Calculated properties

With r²SCAN+SOC, we obtain for AlPd4Sc5 (101) (space group No. 123) (9.7 Å film) (remark: doubtful: it includes the strain energy of another functional's geometry) an E_surf of 1.68 J/m². With PET-OMat-S (machine-learned potential), we obtain for Mo3Si4Tb2 (010) (space group No. 14) (3.4 Å film) an E_surf of 1.89 J/m². Calculations on AsHLi2Sr (100) (space group No. 63) (4.2 Å film) with HISS (remark: doubtful: it includes the strain energy of another functional's geometry) yield an E_surf of 0.68 J/m². Calculations on the (100) surface of TiNiGeSi (space group Pmn21) (5.8 Å film) with SevenNet-0 (machine-learned potential) yield an E_surf of 0.85 J/m².